Simulation summary

Ca₂AlSbO₆ in Fm-3m, #225 by DFT-LDA => m_h* (harmonic average over directions) 0.919 m₀
Al₄GeSb₂Se in I-42m, #121 by r2SCAN meta-GGA => m_h* (harmonic average over directions) 0.238 m₀, Voigt–Reuss–Hill shear modulus 33.52 GPa, isotropic Young's modulus in the Voigt–Reuss–Hill (VRH) scheme 84.30 GPa, elastic constant C11 88.29 GPa, elastic constant C12 43.22 GPa
Rb₂Ag₂ZrSe₄ in C222, #21 by DFT-LDA (remark: doubtful) => m_h* (harmonic average over directions) 1.032 m₀
Ba₂SiO₄ in P2₁/m, #11, -3.6% (100) biaxial strain by r²SCAN-L (remark: doubtful) => m_h* (harmonic average over directions) 8.085 m₀
AuS₂Cl in C222₁, #20, uniaxial strain ∥ [100]: -1% by r²SCAN+D3(BJ) => m_h* (harmonic average over directions) 0.746 m₀, median photon energy of the optical transitions 2.483 eV, E(ε) − E(0) 0.926 meV per atom, σ (uniaxial, tension positive) -1.165 GPa
MgZnIn4O8 in Amm2 by DFT (PBEsol) => m_h* (harmonic average over directions) 1.723 m₀, median photon energy of the optical transitions 6.940 eV
montroydite (HgO) in Pnma, #62, uniaxial strain ∥ [100]: +0.75% by r²SCAN+D3(BJ) (remark: doubtful) => m_h* (harmonic average over directions) 1.242 m₀
CFN in Pmmn by r²SCAN+D3(BJ) (remark: doubtful) => m_h* (harmonic average over directions) 2.459 m₀
H₄GeNBr₃ in R3, #146 by r²SCAN+D3(BJ) => m_h* (harmonic average over directions) 0.327 m₀, median photon energy of the optical transitions 6.275 eV
Kr in Fm-3m, #225, under 6 GPa pressure by HSE06+D3 (remark: doubtful) => m_h* (harmonic average over directions) 1.032 m₀
Ga2Al4P5As in P3m1 by r²SCAN+D3(BJ) => m_h* (harmonic average over directions) 0.372 m₀
Tl₂RbAsF₆ in Fm-3m, #225 by MS-PBEl => m_h* (harmonic average over directions) 1.902 m₀